{"compound": "CaAuZn", "space_group": "Pnma, No. 62", "method": "r²SCAN", "density [g/cm³]": 7.940, "mean distance to the nearest neighbour [Å]": 2.792, "lattice constant a [Å]": 7.181, "lattice constant b [Å]": 4.524, "lattice constant c [Å]": 7.787, "mean distance from Ca to its 16 nearest neighbours [Å]": 3.352}
{"compound": "Y4Zn2MgAl", "space_group": "P4/mmm", "system": "2 + 2 superlattice", "method": "r²SCAN", "density [g/cm³]": 4.635, "mean distance to the nearest neighbour [Å]": 3.112, "lattice constant a [Å]": 3.584, "lattice constant c [Å]": 29.98, "mean distance from Al to its 8 nearest neighbours [Å]": 3.133, "mean distance from Mg to its 8 nearest neighbours [Å]": 3.338}
{"compound": "CrWMn2O8", "space_group": "C2/m", "system": "2 + 2 superlattice", "method": "r²SCAN", "density [g/cm³]": 5.001, "mean distance to the nearest neighbour [Å]": 1.772, "lattice constant a [Å]": 8.440, "lattice constant b [Å]": 5.716, "lattice constant c [Å]": 13.04, "β of the conventional cell [°]": 90.01}
{"compound": "BeHgSiGeAs4", "space_group": "P2, No. 3", "system": "(2,2) superlattice", "method": "HSE", "density [g/cm³]": 5.808, "mean distance to the nearest neighbour [Å]": 2.359, "lattice constant a [Å]": 5.615, "lattice constant b [Å]": 11.06, "lattice constant c [Å]": 5.615, "β of the conventional cell [°]": 90.00}
{"compound": "CaRu2Ni3", "space_group": "P6/mmm, No. 191", "method": "r²SCAN", "density [g/cm³]": 7.700, "mean distance to the nearest neighbour [Å]": 2.576, "lattice constant a [Å]": 5.054, "lattice constant c [Å]": 4.078, "mean distance from Ru to its 6 nearest neighbours [Å]": 2.507}
{"compound": "Nb5Ag", "space_group": "Cmmm, No. 65", "method": "r²SCAN", "density [g/cm³]": 8.890, "mean distance to the nearest neighbour [Å]": 2.796, "lattice constant a [Å]": 4.687, "lattice constant b [Å]": 13.53, "lattice constant c [Å]": 3.372, "mean distance from Ag to its 14 nearest neighbours [Å]": 3.052}
{"compound": "WMoRuRh", "space_group": "P4mm, No. 99", "system": "(1,1) superlattice", "method": "r²SCAN", "density [g/cm³]": 13.69, "mean distance to the nearest neighbour [Å]": 2.729, "lattice constant a [Å]": 2.759, "lattice constant c [Å]": 7.712, "mean distance from Rh to its 12 nearest neighbours [Å]": 2.761, "mean distance from Ru to its 12 nearest neighbours [Å]": 2.735}
{"compound": "In2TeSe", "space_group": "R3m, No. 160", "method": "r²SCAN", "density [g/cm³]": 6.379, "mean distance to the nearest neighbour [Å]": 2.966, "lattice constant a [Å]": 4.189, "lattice constant c [Å]": 22.41, "mean distance from In to its 6 nearest neighbours [Å]": 3.062}
{"compound": "Mg2Zn2SSe3", "space_group": "Cm, No. 8", "method": "HSE", "density [g/cm³]": 3.913, "mean distance to the nearest neighbour [Å]": 2.437, "lattice constant a [Å]": 15.01, "lattice constant b [Å]": 4.072, "lattice constant c [Å]": 7.050, "β of the conventional cell [°]": 118.0}
{"compound": "YLuTa2N4", "space_group": "P-6m2, No. 187", "system": "(2,2) superlattice", "method": "r²SCAN", "density [g/cm³]": 11.94, "mean distance to the nearest neighbour [Å]": 2.261, "lattice constant a [Å]": 3.156, "lattice constant c [Å]": 21.98, "mean distance from Lu to its 6 nearest neighbours [Å]": 2.300, "mean distance from Y to its 6 nearest neighbours [Å]": 2.347}
{"compound": "Sr3Ca3Sn2O", "space_group": "P3m1, No. 156", "system": "(1,1) superlattice", "method": "GGA-PBEsol", "density [g/cm³]": 4.148, "mean distance to the nearest neighbour [Å]": 2.691, "lattice constant a [Å]": 7.092, "lattice constant c [Å]": 5.850, "mean distance from Ca to its nearest neighbour [Å]": 2.377, "mean distance from Sr to its nearest neighbour [Å]": 2.552}
{"compound": "Ti2CdAu", "space_group": "P2_1/m, No. 11", "system": "(2,2) superlattice", "method": "r²SCAN", "density [g/cm³]": 9.562, "mean distance to the nearest neighbour [Å]": 2.772, "lattice constant a [Å]": 6.359, "lattice constant b [Å]": 3.333, "lattice constant c [Å]": 6.638, "β of the conventional cell [°]": 90.22}
{"compound": "NbVSe4", "space_group": "R3m", "system": "2 + 2 superlattice", "method": "r²SCAN+D3(BJ)", "density [g/cm³]": 6.027, "mean distance to the nearest neighbour [Å]": 2.547, "lattice constant a [Å]": 3.427, "lattice constant c [Å]": 74.70, "mean distance from V to its 6 nearest neighbours [Å]": 2.505, "mean distance from Nb to its 6 nearest neighbours [Å]": 2.591}
{"compound": "Ni3Au", "space_group": "C2/m", "method": "GGA-PBEsol", "density [g/cm³]": 12.73, "mean distance to the nearest neighbour [Å]": 2.489, "lattice constant a [Å]": 8.430, "lattice constant b [Å]": 2.646, "lattice constant c [Å]": 4.450, "β of the conventional cell [°]": 101.5}
{"compound": "BaMgSbH", "space_group": "P4/nmm, No. 129", "method": "HSE", "density [g/cm³]": 4.603, "mean distance to the nearest neighbour [Å]": 2.782, "lattice constant a [Å]": 4.642, "lattice constant c [Å]": 9.523, "mean distance from Sb to its 4 nearest neighbours [Å]": 2.888}
{"compound": "Y4N", "space_group": "C2/c, No. 15", "method": "r²SCAN", "density [g/cm³]": 4.292, "mean distance to the nearest neighbour [Å]": 2.221, "lattice constant a [Å]": 10.06, "lattice constant b [Å]": 5.900, "lattice constant c [Å]": 10.18, "β of the conventional cell [°]": 108.8}